At the DFT (PBEsol) level, Al₄MgSm (F4̄3m, #216) shows an energy to promote an f electron to empty band states (Hubbard-I limit) of 4.9 eV.
According to DFT (PBEsol), NdCd6 (P4/mmm) has an energy to promote an f electron to empty band states (Hubbard-I limit) of 4.8 eV.